* amorphous HfO2 surface with an OH density of 6.7 nm⁻², dicarbonyl(cyclopentadienyl)cobalt adsorbed, cell footprint 1.19 nm²: r2SCAN+rVV10 (remark: one patch of a glass that a learned potential made) change in the cell's dipole moment on adsorption (positive if its positive end points outward) 0.24 e Å, zero-point correction to the adsorption energy 0.04 eV, harmonic entropy of adsorption (250 °C, 1 bar) -189 J/(mol K)
* amorphous MoO3 with 4.1 OH per nm² (a model of molybdenum's native oxide), reaction O-H* + Mo(C6H6)2 → O-Mo(C6H6)(C6H6·H)*, 1.46 nm² cell, gas at 10 Pa: transition-state theory on optB88-vdW//r2SCAN+rVV10 (remark: r2SCAN+rVV10 missed its lab check on sticking probabilities; a higher saddle may lie on the way; a lower path may exist; a structure isn't fully relaxed; an unconfirmed saddle; an upper limit; one patch of a glass that a learned potential made; with estimated vibrations) log10 of the rate constant of the reaction from the adsorbed state in s⁻¹ (250 °C) 3.5
* TiN (100), bare, MoO2Cl2 adsorbed on a full inhibitor layer of 1,2-ethanedithiol (bound by ethanedithiol → C2H5S2* + ½ H2; 3.4 per nm²), cell footprint 1.78 nm²: r2SCAN+rVV10 (remark: the inhibitors move aside, over an unknown barrier; the reference layer relaxed to a lower form) shortest distance from the molecule's Mo to an inhibitor's S 2.49 Å, shortest distance from the molecule's O to the surface's Ti 1.80 Å, height of the precursor's Mo above the undisturbed layer's top heavy atom 0.0 Å, net Bader charge of the adsorbed molecule -0.85 e
* amorphous Ta2O5 with an OH density of 4.7 nm⁻² and an adsorbed O-Mo(C6H6)(C6H6·H)* left by O-H* + Mo(C6H6)2, reaction Mo(C6H6)(C6H6·H)* + H2 → Mo(C6H6·H)(H2)* + C6H6 (with the co-reactant's H-H bond parted), 1.27 nm² supercell, gas pressure 10 Pa: transition-state theory on r2SCAN+rVV10 (remark: not checked against measurements; a lower path may exist; from a constrained structure, not a true saddle; one patch of a glass that a learned potential made; the slab has a lower form; with estimated vibrations) Arrhenius activation energy of the reaction from the adsorbed state (250 °C) 1.03 eV, log10 of the prefactor of the reaction from the adsorbed state in s⁻¹ (250 °C) 11.5, log10 of the rate constant of the reaction from the adsorbed state in s⁻¹ (250 °C) 1.6, log10 of the reaction probability per collision (250 °C) -11.1
* Ru(0001) (clean surface), reaction Hf(NMe2)4 → C8H23HfN4* + H* (by C-H scission; Hf(NMe2)4 = tetrakis(dimethylamido)hafnium) at a full inhibitor layer of butyl(dimethylamino)dimethylsilane (bound by SiMe2(nBu)(NMe2) → SiC8H20N* + ½ H2; 1.9 per nm²), less one molecule per cell,, 1.57 nm² supercell, gas pressure 10 Pa: transition-state theory on rev-vdW-DF2//r2SCAN+rVV10 (remark: not checked against measurements; a higher saddle may lie on the way; an unconfirmed saddle; no path to this product was searched; the inhibitors move aside, over an unknown barrier; with estimated vibrations) log10 of the net rate per site in s⁻¹, ignoring competing reactions (150 °C) 4.1, log10 of the net rate per site in s⁻¹, ignoring competing reactions (250 °C) 4.1, log10 of the net rate per site in s⁻¹, ignoring competing reactions (350 °C) 4.0
* amorphous Al2O3 surface with an OH density of 7.2 nm⁻², reaction [C6H5N]H* + MoO2(acac)2 → [C6H5N]MoO2(acac)* + Hacac (MoO2(acac)2 = bis(acetylacetonato)dioxomolybdenum) at a full inhibitor layer of aniline (bound by aniline + OH* → C6H6N* + H2O; 4.5 per nm²), less one molecule per cell,, 1.11 nm² supercell, gas pressure 10 Pa: transition-state theory on optB88-vdW//r2SCAN+rVV10 (remark: not checked against measurements; crowded by its periodic images; one patch of a glass that a learned potential made; the slab has a lower form; with estimated vibrations) log10 of the net rate per site in s⁻¹, ignoring competing reactions (150 °C) -9.7, log10 of the net rate per site in s⁻¹, ignoring competing reactions (250 °C) -8.7, log10 of the net rate per site in s⁻¹, ignoring competing reactions (350 °C) -8.0
* bare W(110), reaction Hf(MeCp)2Me2 → C14H19Hf* + H* (by C-H scission; Hf(MeCp)2Me2 = dimethylbis(methylcyclopentadienyl)hafnium) at a full inhibitor layer of butanethiol (bound by BuSH → C4H9S* + ½ H2; 6.1 per nm²), less one molecule per cell,, 1.48 nm² cell, gas at 10 Pa: transition-state theory on optB88-vdW//r2SCAN+rVV10 (remark: not checked against measurements; the reference layer relaxed to a lower form; with estimated vibrations) Arrhenius activation energy of the reaction from the adsorbed state (250 °C) 2.08 eV, log10 of the rate constant of the reaction from the adsorbed state in s⁻¹ (250 °C) -8.7, log10 of the reaction probability per collision (250 °C) -19.4
* β-Si3N4(0001) with 6.0 OH and 6.0 NH per nm², carrying the product of O-H* + Mo(MeCp)(CO)2(NO) → O-Mo(CO)2(NO)* + MeCpH, H2 adsorbed, 1.50 nm² cell: r2SCAN+rVV10 (remark: the precursor's own reaction is doubtful; the slab has a lower form) change in the cell's dipole moment on adsorption (positive if its positive end points outward) 0.31 e Å, zero-point correction to the adsorption energy 0.16 eV, harmonic entropy of adsorption (250 °C, 1 bar) -119 J/(mol K)
* bare Mo(110) versus 4H-SiC(0001), with one H on each top Si atom, initial uptake of bis(ethylbenzene)molybdenum with no inhibitor, precursor partial pressure 10 Pa: transition-state theory on rev-vdW-DF2//r2SCAN+rVV10 (no better than guessing on published processes) (remark: this method missed its lab check on sticking probabilities; first steps on ideal surfaces, not a film's selectivity; this approach missed its lab check on selectivity; uptake on H-terminated SiC may be too low; uptake on Mo(110) may be too high) log10 of the uptake rate on Mo(110) over that on H-terminated SiC (150 °C) 23.6, log10 of the uptake rate on Mo(110) over that on H-terminated SiC (250 °C) 20.0, log10 of the uptake rate on Mo(110) over that on H-terminated SiC (350 °C) 17.5
* amorphous SiO2 surface with an OH density of 4.1 nm⁻², reaction O-[C10H23Si]* + MoCl5 → O-MoCl4* + [C10H23Si]Cl at a full inhibitor layer of (dimethylamino)dimethyl(octyl)silane (bound by SiMe2(nOct)(NMe2) + H* → SiC10H23* + C2H7N; 2.8 per nm²), less one molecule per cell,, 1.45 nm² supercell, gas pressure 10 Pa: transition-state theory on optB88-vdW//r2SCAN+rVV10 (remark: not checked against measurements; one patch of a glass that a learned potential made; the reference layer relaxed to a lower form; the slab has a lower form; with estimated vibrations) log10 of the rate constant of the reaction from the adsorbed state in s⁻¹ (400 °C) -10.2
* Mo(110) (clean surface), reaction Ta(NtBu)(NMe2)3 → C10H26N4Ta* + H* (by C-H scission; Ta(NtBu)(NMe2)3 = (tert-butylimido)tris(dimethylamido)tantalum) at a full inhibitor layer of butanethiol (bound by BuSH → C4H9S* + ½ H2; 5.9 per nm²), less one molecule per cell,, 1.54 nm² supercell, gas pressure 10 Pa: transition-state theory on optB88-vdW//r2SCAN+rVV10 (remark: not checked against measurements; from a constrained structure, not a true saddle; its electronic state is in doubt; with estimated vibrations) Arrhenius activation energy of the reaction from the adsorbed state (250 °C) 3.67 eV, log10 of the rate constant of the reaction from the adsorbed state in s⁻¹ (250 °C) -25.7
* Si(100)-(2×1) with H-Si-Si-H surface dimers (one H per dimer atom), reaction Si-H* + Hf(OiPr)4 → Si-Hf(OiPr)3* + iPrOH (Hf(OiPr)4 = tetraisopropoxohafnium), 2.36 nm² supercell, gas pressure 10 Pa: transition-state theory on rev-vdW-DF2//r2SCAN+rVV10 (remark: this method missed its lab check on sticking probabilities; with estimated vibrations) log10 of the rate constant of the reaction from the adsorbed state in s⁻¹ (250 °C) 2.6
* Cu(110) (clean surface), tricarbonyl(trimethylenemethane)ruthenium adsorbed, cell footprint 1.08 nm²: transition-state theory on r2SCAN+rVV10 (remark: the adsorbed molecule has a nearly broken bond) Arrhenius activation energy of molecular desorption (250 °C) 2.90 eV, log10 of the prefactor of molecular desorption in s⁻¹ (250 °C) 18.7, log10 of the rate constant of molecular desorption in s⁻¹ (150 °C) -15.9, log10 of the rate constant of molecular desorption in s⁻¹ (250 °C) -9.2, log10 of the rate constant of molecular desorption in s⁻¹ (350 °C) -4.8, log10 of the rate constant of molecular desorption in s⁻¹ (450 °C) -1.6
* hydroxylated monoclinic ZrO2(-111), with 4.5 bridging OH per nm², carrying the product of O-H* + Ru(PhEt)(Et-chd) → O-Ru(PhEt)(Et-chd·H)*, reaction Ru(PhEt)(Et-chd·H)* + H2 → Ru(Et-chd·H)(H2)* + PhEt (with further changes of bonds, with the co-reactant's H-H bond parted), 1.33 nm² cell: HSE06-D3(BJ)//r2SCAN+rVV10 (remark: not checked against measurements; a lower path may exist; an unconfirmed saddle; other bonds change too; the saddle may be that of another motion) activation barrier (from the adsorbed state) 1.11 eV, transition-state energy (relative to the separated reactants) 0.88 eV
* Cu2O(100) with 5.6 bridging OH per nm² (a model of copper's native oxide), carrying the product of Ru(cymene)(chd) → C16H21Ru* + H* (by C-H scission, and then H2O leaves to the gas, taking the surface's OH with it), reaction Ru(cymene)(C6H7)* + H2 → RuH(C6H7)(cymene·H)*, cell footprint 1.43 nm²: HSE06-D3(BJ)//r2SCAN+rVV10 (remark: not checked against measurements; the precursor's own reaction is doubtful) reaction energy (from the separated reactants to the adsorbed products) 0.88 eV
* a-WO3 (4.1 OH nm⁻²), modelling the native oxide of tungsten, bearing the surface product of O-H* + MoO2Br2 → O-MoO2Br* + HBr, reaction MoO2Br* + H2 → (MoO2Br·H2)* (with its H-H bond parted), cell footprint 1.46 nm²: r2SCAN+rVV10 (remark: not checked against measurements; a spin crossing wasn't calculated; one patch of a glass that a learned potential made; the path was followed in a higher electronic state) activation barrier (from the adsorbed state) 1.80 eV, transition-state energy (relative to the separated reactants) 1.70 eV